Computed values

When the F-F pair (F_O–F_O) in α-aluminum(III) oxide (charge -1, spin 1/2, about C1 symmetry, nucleus: O with 4 Al at 1.84 to 2.07 Å, 2.98 Å from the atom with the most spin) is calculated with r2SCAN on HSE06 geometries (remark: this charge is never the stable one), the quadrupole coupling eQVzz/h of ¹⁷O is 3.00 MHz and the net spin on the atom (in its Voronoi cell) is 0.071 electrons.